First-principles data

Compound  System  Method  Remark  Result
(CH<sub>3</sub>)<sub>3</sub>CNH<sub>2</sub> coadsorbed with EtCp on Rh(111) (EtCp preadsorbed at 1.9 nm⁻²)  1.57 nm² cell  r2SCAN+rVV10//rev-vdW-DF2  the same calculation in rev-vdW-DF2 missed its lab check on clean surfaces; the slab's lower magnetic state isn't used  E<sub>ad</sub> (negative = bound) -1.28 eV
I adatom on Si-terminated Mo<sub>3</sub>Si(110) at an I precoverage of 6.7 nm⁻²  1.35 nm² cell  RPBE//rev-vdW-DF2  the same calculation in rev-vdW-DF2 missed its lab check on clean surfaces  E<sub>ad</sub> (negative = bound) -0.69 eV; adsorption energy difference from the bare surface (positive if weaker) 1.33 eV